DFT results

1. AgF2 (P21/c), -0.5% biaxial strain in the (001) plane: PET-OMat-S (machine-learned potential) (remark: without LO-TO splitting) top zone-centre optical mode 437 cm⁻¹
2. ZrV2C (P63/mmc): PET-OMat-S (machine-learned potential) atomic volume 13.9 Å³ per atom
3. BeTe (P4$_2$/mnm, no. 136): r²SCAN atomic volume 23.8 Å³ per atom
4. In2Al3As5 (I-4m2), at 4 GPa: LDA atomic volume 23.0 Å³ per atom
5. zinc-blende BeS (F-43m), -1% biaxial strain in the (111) plane: PBEsol calculated electronic band gap 2.83 eV [measured: unstrained BeS (F-43m): band gap = 5.5 eV]
6. InGaS$_2$Se (Cm, no. 8): PBEsol atomic volume 24.3 Å³ per atom
7. InNbO$_4$ (Pnc2, no. 30), +2.4% biaxial strain in the (001) plane: PBEsol ε$_s$ 23.6
8. TaNb$_2$C$_2$ (P4/mbm, no. 127): PBEsol density of states within about 0.4 eV of the Fermi energy 0.433 states/eV per atom, G$_H$ 150.1 GPa, E$_{VRH}$ 383.1 GPa, C$_{11}$ 486.7 GPa, C$_{12}$ 200.2 GPa, C$_{13}$ 188.7 GPa
9. MgLa$_3$O (Pm-3m, no. 221): PBEsol bulk modulus K 62 GPa
10. Mg6SeSTe4 (C2/m): PBEsol transverse elastic wave velocity in the polycrystal 2.799 km s⁻¹, Debye temperature from elastic constants 323.1 K
11. CoPt (Pmma): r²SCAN+rVV10 (remark: not the ground state) density of states within about 0.4 eV of the Fermi energy 0.840 states/eV per atom, highest spin magnetic moment among all atomic sites 2.190 μ_B [measured: CoPt (CuAuI type, P4/mmm): ordered moment = 1.6 μB (for Co, atomically ordered)]
12. AlP (P4$_2$/mnm, no. 136), -3% biaxial strain in the (100) plane: RS-DDH calculated direct band gap 2.984 eV [measured: unstrained AlP (F-43m): smallest direct gap = 3.55 eV (300 K)]
13. Hf2ZrSnSe8 (P3m1): HLE16 (remark: doubtful) relative permittivity ε$_r$ (electronic contribution, averaged over directions) 9.040, mean long-wavelength refractive index 3.007
14. KTe (Pbam, no. 55), -2.4% biaxial strain in the (001) plane: SOGGA11 (remark: doubtful) relative permittivity ε$_r$ (electronic contribution, averaged over directions) 8.085, mean long-wavelength refractive index 2.844
15. Nb$_3$Al$_2$ (P4/mbm, no. 127): HISS softest optical mode frequency at q = 0 (negative if unstable) 117.4 cm⁻¹
16. NiAgGaAl (F-43m, no. 216): optB88-vdW ΔH$_f$ -0.12 eV/atom